5-layer stack of BN in Ab Bc Ca Ac Ba stacking, stacking listed bottom to top, anions in uppercase; LDA (remark: not checked against measurements); lattice constant set equal to that of the freestanding monolayer: 2.489 Å; out-of-plane potential difference (top minus bottom, in vacuum): 147.5 mV; 2D electric polarization along the upward surface normal: 1.306 pC/m
parallel bilayer MoS₂ on the sliding pathway with initial state AbA BcB and final state AbA CaC, in-plane lattice strained +2% along both axes, site letters run upward, cations lowercase and anions uppercase; rev-vdW-DF2 (remark: not checked against measurements); a (constrained to the lattice constant of an identically strained monolayer): 3.226 Å; shift in the vacuum electrostatic potential step, Δ(V_above − V_below): 138.7 mV; 2D ferroelectric polarization (half the magnitude of the out-of-plane dipole change per area on switching): 0.614 pC/m; 2D elastic coefficient C11 for an individual layer: 119.1 N/m; 2D elastic coefficient C12 for an individual layer: 28.6 N/m